formula; system; functional; remark; mean ionization potential (IP) of the top and bottom surfaces [eV]; EA (average of both surfaces) [eV]; theoretical electronic band gap (counting any surface states) [eV]
freestanding (100)-oriented monoclinic HfO2 (P21/c) thin film with a thickness of 6 cation layers; 2 × (O → NH) per face per cell, cell area 27 Å²; one-shot HSE06 on r2SCAN+rVV10 orbitals and geometries; "not checked against measurements; sensitive to the arrangement of H; the k-mesh can miss a band edge"; 6.42; 1.45; 4.97